DFT results

[PBE] (10-10) L11 NiCu surface (R-3m), film 4.4 angstroms in thickness: E_surf = 1.89 J m⁻²
[r2SCAN] ordered Si0.5Ge0.5O2 (C2221) (remark: doubtful: it includes the strain energy of another functional's geometry): formation enthalpy = -2.40 eV per atom
[LDA] hafnium diselenide, two-dimensional (2D) nanosheet: electron affinity χ = 5.26 eV
[PBEsol] Cs2CuF6 (Fm-3m), neutral N interstitial, 36-atom cell: spin polarisation near the Fermi level = 5.59 %, net magnetic moment of the simulation cell (spin only) = 2.276 Bohr magnetons, maximum site-projected spin moment = 0.799 Bohr magnetons
[PBEsol] (100) SrCaTi2O6 surface (I-42m), film 5.4 angstroms in thickness: E_surf = 0.92 J m⁻²
[SevenNet-0 (machine-learned potential)] tetragonal lead titanium oxide, neutral O vacancy defect (1-fold site), supercell size: 30 atoms, reference: pure elements: formation energy = 4.85 eV
[PBE] (110) Fe2CoPd surface (P4/mmm), film 3.9 angstroms in thickness: net magnetization = 2.04 μB per atom
[PBE] (010) Ga3PAsSb surface (Cm), film 6.2 angstroms in thickness: electron affinity χ = 4.68 eV